A neutral H interstitial in Ca2Ir3Si (R-3m) (24-atom cell) was studied in DFT-HSE06, where its average DOS within approximately ±0.4 eV of the Fermi level equals 0.389 states/eV per atom. Within DFT-PBEsol, a neutral In-on-Pd antisite (site 4 of 5) in Pd12InSb3 (P4/mmm) (32-atom cell) is found to have an average DOS within approximately ±0.4 eV of the Fermi level of 0.530 states/eV per atom. Within DFT-PBEsol, YHg3 (P63/mmc) is found to have an average DOS within approximately ±0.4 eV of the Fermi level of 0.514 states/eV per atom. P substituting for As in rock-salt InAs (Fm-3m) (1 in 16) was studied in DFT-HSE06, where its average DOS within approximately ±0.4 eV of the Fermi level equals 0.481 states/eV per atom. A Ge dopant on a Sb site (Ge$_\text{Sb}$) (site 1 of 2) in MnCoSb (Fm$\bar{3}$m) (1 in 8) was studied in MVS, where its average DOS within approximately ±0.4 eV of the Fermi level equals 0.439 states/eV per atom, its spin polarization around the Fermi energy equals 16.12 %, its total spin moment per cell equals 31.57 Bohr magnetons and its maximum local spin moment equals 3.797 Bohr magnetons. A Pt dopant on a Ni site (Pt$_\text{Ni}$) in Ni$_2$GaO$_4$ (I4$_1$/amd) (1 in 8) was studied in AM05, where its average DOS within approximately ±0.4 eV of the Fermi level equals 0.536 states/eV per atom, its spin polarization around the Fermi energy equals 19.17 %, its total spin moment per cell equals 12.03 Bohr magnetons and its maximum local spin moment equals 1.431 Bohr magnetons. Within r2SCAN+rVV10, Co substituting for Cr in Ta3Mo4Cr (P4/mmm) (1 in 4) is found to have an average DOS within approximately ±0.4 eV of the Fermi level of 0.564 states/eV per atom, a spin polarization around the Fermi energy of 4.28 %, a total spin moment per cell of 1.98 Bohr magnetons and a maximum local spin moment of 1.784 Bohr magnetons. Within rVV10, an Au dopant on an In site (Au$_\text{In}$) in Bi2Te3-type indium(III) telluride (R$\bar{3}$m) (7.14% Au) is found to have an average DOS within approximately ±0.4 eV of the Fermi level of 0.458 states/eV per atom. Within DFT (LDA), MgLa$_4$N (P$\bar{1}$) is found to have an average DOS within approximately ±0.4 eV of the Fermi level of 1.015 states/eV per atom. Within DFT (LDA), a C dopant on a N site (C$_\text{N}$) in Y$_2$NO (R$\bar{3}$m) (1 in 7) is found to have an average DOS within approximately ±0.4 eV of the Fermi level of 0.241 states/eV per atom. Sn$_3$PtS$_5$Te$_3$ (Cm) was studied in HISS, where its average DOS within approximately ±0.4 eV of the Fermi level equals 0.081 states/eV per atom. A Se dopant on a S site (Se$_\text{S}$) in Co$_2$AgS$_4$ (I4$_1$/amd) (1 in 16) was studied in N12, where its average DOS within approximately ±0.4 eV of the Fermi level equals 0.508 states/eV per atom.